Calculated properties

CaLa4Zn5(101) surface (P4/mmm), 10.8-Å-thick slab by EV93 => work function Φ 2.67 eV
SrPtGa3(100) surface (Cmcm), 12.6-Å-thick slab by GGA-PBEsol => work function Φ 3.95 eV
SrAg2GaSi(100) surface (I4mm), 6.7-Å-thick slab by GGA-PBEsol => work function Φ 3.82 eV
Ti2Pt2In(100) surface (P4/mbm), 11.0-Å-thick slab by HSEsol => average DOS within approximately ±0.2 eV of the Fermi level 0.588 states/eV per atom
Ca2AgO6At (R3), chlorine dopant on an astatine site, 1 in every 4 substituted by PET-MAD-S 1.6 (machine-learned potential) => substitution energy E_sub 4.56 eV
Mn2AuC (R-3m) by WC => net magnetic moment μ 1.21 μB per atom
TiS2I2 (C2/m), neutral sulfur vacancy (site 1 of 2), 30-atom simulation cell, with respect to the elemental phases by r²SCAN+D3(BJ) => energy of formation 0.28 eV
CsLaTe2(11-20) surface (R-3m), 7.0-Å-thick slab by r²SCAN => CBM depth below vacuum 2.56 eV
In3Al2N5 (R-3m), neutral nitrogen vacancy (site 3 of 3), 40-atom supercell by TM => calculated widest DOS gap near the Fermi level EF 1.052 eV, calculated E_LUMO − E_HOMO 0.000 eV [measured: Al0.40In0.60N (alloy, P63mc): optical gap 2.3 eV (film, 298 K, apparent gap, high residual carrier concentration, optical transmittance)]
MgNiO3 (R-3), neutral oxygen vacancy, 40-atom supercell by DFT-LDA => calculated E_LUMO − E_HOMO 0.217 eV
U2Pt2Sn (P4/mbm) by r²SCAN+SOC => net magnetic moment μ 0.85 μB per atom
PuRh2 (Fd-3m), Ni substituting for Rh, 1 in 16 by DFT-LDA => substitution energy E_sub 0.13 eV